Calculated properties

At the RPBE level, the Ti impurity at a coherent Rh(111)–Ru(0001) interface (areal solute density 1/0.75 nm⁻², commensurate 1:1 surface cells, θ = 0°, ε(Ru) = -0.6%, -0.6%) (remark: the same calculation in r2SCAN missed its lab check; an idealized interface, with no sites tried inside the Ru; the conductor would break within itself first) shows a Rice-Wang change in the work of separation per solute atom (negative if embrittling) (solute on the Rh fracture surface) of -0.50 eV.
According to PBEsol, Na at the Σ5 symmetric tilt grain boundary with [001] tilt axis and (210) GB plane in bcc Mo (A = 0.89 nm² per solute) (remark: only its sign in r2SCAN was checked against measurements) has a Rice-Wang change in the work of separation per solute atom (negative if embrittling) (solute at its most stable site on either fracture surface) of -3.61 eV.
At the RPBE level, Nb at the Σ5 (210)[001] symmetric tilt grain boundary in fcc Cu (one solute atom per 0.86 nm²) (remark: only its sign in r2SCAN was checked against measurements) shows a Rice-Wang change in the work of separation per solute atom (negative if embrittling) (solute at its most stable site on either fracture surface) of 0.05 eV.
At the rev-vdW-DF2 level, Cl at the coincidence interface of Cu(111) with two sheets of 2H-MoS2 (interfacial solute density of one atom per 1.04 nm², 19:12 surface cells in coincidence at 6.6°, MoS₂ side strained by -0.2% and -0.2%) (remark: the same calculation in r2SCAN missed its lab check; an idealized interface, with no sites tried inside the MoS2; includes a transfer of charge that parted faces wouldn't have) shows a Rice-Wang change in the work of separation per solute atom (negative if embrittling) (solute on the MoS2 fracture surface) of 0.32 eV.
At the r2SCAN level, Si-site Mn at the coincidence heterointerface of CoSi₂(111) (Si termination) with TaN(0001) (WC prototype, N termination) (interfacial solute density of one atom per 0.86 nm², 7:12 surface cells in coincidence at 10.9°, TaN side strained by -2.2% and -2.2%) (remark: this method missed its lab check; an idealized interface, with no sites tried inside the TaN; a lower structure may exist; the clean interface may be only metastable; the conductor would break within itself first; the fracture surfaces are metastable) shows a Rice-Wang change in the work of separation per solute atom (negative if embrittling) (solute on the CoSi2 fracture surface) of 0.13 eV and a change in the work of separation per area (solute on the CoSi2 fracture surface) of 0.02 J/m².
At the r2SCAN+rVV10 level, C replacing Si at the bilayer graphene/C54 TiSi₂(001) coincidence interface (coverage one atom per 0.59 nm², 1:4 matching of surface cells, rotation 0.1°, graphene strain -2.8% and -3.4%, lattice setting a ≤ b ≤ c) (remark: the same calculation in r2SCAN missed its lab check; an idealized interface, with no sites tried inside the graphene; the fracture surfaces are metastable) shows a Rice-Wang change in the work of separation per solute atom (negative if embrittling) (solute on the TiSi2 fracture surface) of -0.61 eV and a change in the work of separation per area (solute on the TiSi2 fracture surface) of -0.17 J/m².
At the r2SCAN level, Ti substituting for Cu at the coincidence interface of Al-terminated θ-CuAl2(001) with TiN(001) (one solute atom per 0.72 nm², matched at 1:4 surface cells, rotated by 0°, TiN strained by 0.3% and 0.3%) (remark: this method missed its lab check; an idealized interface, with no sites tried inside the TiN; may depend strongly on the coverage) shows a Rice-Wang change in the work of separation per solute atom (negative if embrittling) (solute on the CuAl2 fracture surface) of 0.07 eV and a change in the work of separation per area (solute on the CuAl2 fracture surface) of 0.02 J/m².
According to PBEsol, Mn at the coincidence interface of Ru(0001) with N-terminated WC-type TaN(0001) (one solute atom per 1.01 nm², matched at 16:13 surface cells, rotated by 13.9°, TaN strained by 2.2% and 2.2%) (remark: the same calculation in r2SCAN missed its lab check; an idealized interface, with no sites tried inside the TaN; the fracture surfaces are metastable) has a Rice-Wang change in the work of separation per solute atom (negative if embrittling) (solute on the TaN fracture surface) of -0.31 eV.